DFT results

Q: What does GGA-PBEsol give for ordered MnAs0.5P0.5 (#14) (2 + 2 superlattice)?
A: The average distance from P to its 8 nearest neighbors is 2.389 Å and the average distance from As to its 8 nearest neighbors is 2.521 Å.